DFT results

Sc16O15 (space group R-3m)
functional: r2SCAN+rVV10
magnetic moment per atom: 0.00 μ_B/atom

Bi16Sc15TaO48 (space group R3)
functional: r²SCAN
incompressibility: 89 GPa

MgHfN2 (space group I41/amd), antimony at the hafnium position (SbHf)
functional: the study of a defect (r2SCAN, against HSE06's band edges)
E_f(defect) at EF = (EV + EC)/2 for the most favorable chemical potentials: 2.05 eV

ordered Ga0.25Al0.75N (space group Pm), manganese at the gallium position (MnGa)
functional: the study of a defect (r2SCAN, along one configuration coordinate)
defect emission linewidth (FWHM) at T = 300 K: 0.54 eV
Huang-Rhys factor of the defect: 8.5

tetragonal Sr8Fe8O23
functional: HSE06
calculated band gap: 0.00 eV

SnS (space group Pnma), neutral missing sulfur atom (VS)
functional: HSE06+D3
change in net magnetic moment per vacancy: 0.00 μ_B

ScNbO4 (space group Cmc21)
functional: r²SCAN
atomic volume: 12.7 Å^3/atom

RbNi2In9 (space group P6/mmm)
functional: r2SCAN+rVV10
formation enthalpy: -0.20 eV atom⁻¹